{"formula": "silicon carbide (SiC)", "sg": "P6_3mc", "case": "silicon substituting for carbon at a (0001) quadruple Shockley-type stacking fault, (4,4) in Zhdanov notation,, 4H stacking, Zhdanov indices ordered towards the Si face, total charge 0 e", "xc": "PBEsol on rescaled r2SCAN geometries (VASP)", "remark": "not checked against measurements", "segregation energy (on the site nearest the fault plane, negative if bound, from the bulk's cubic site) [eV]": 0.030, "segregation energy (on the lowest site near the fault, negative if bound, from the bulk's cubic site) [eV]": 0.008}
{"formula": "Ru", "sg": "P63/mmc", "case": "Pb on Ru's site at the coherent twin boundary on (10-12)", "xc": "RPBE on r2SCAN geometries", "remark": "not checked against measurements; the reference site may not be converged", "segregation energy (on the tighter site in the fault plane, negative if bound) [eV]": 0.119, "segregation energy (on the lowest site near the fault, negative if bound) [eV]": -0.761}
{"formula": "boron nitride (BN)", "sg": "F-43m", "case": "Zr substituting for B at an intrinsic stacking fault (ISF) on (111), charge state +1", "xc": "r2SCAN", "remark": "not checked against measurements", "segregation energy (on the site nearest the fault plane, negative if bound, from the side of the polar fault on which the guest's energy is lower) [eV]": -0.749}
{"formula": "copper (Cu)", "sg": "Fm-3m", "case": "Ti substituting for Cu at an intrinsic stacking fault (ISF) on (111)", "xc": "r2SCAN", "remark": "not checked against measurements", "segregation energy (on the site nearest the fault plane, negative if bound) [eV]": 0.003, "segregation energy (on the lowest site near the fault, negative if bound) [eV]": -0.020}